## Al0.375Ga0.625As/In0.375Al0.25Ga0.375P on GaAs(001)
HSE06+SOC results
CBM of In0.375Al0.25Ga0.375P relative to Al0.375Ga0.625As: -0.069 eV
VBM of Al0.375Ga0.625As relative to In0.375Al0.25Ga0.375P: 0.376 eV
calculated bandgap of Al0.375Ga0.625As: 1.812 eV
calculated bandgap of In0.375Al0.25Ga0.375P: 2.119 eV

## largely disordered NiZr/alumina gate stack, with 2 interfacial O atoms per nm²
r2SCAN with HSE06 band edges results
remark: a learned potential made the glass; doubtful
p-type SBH: 5.087 eV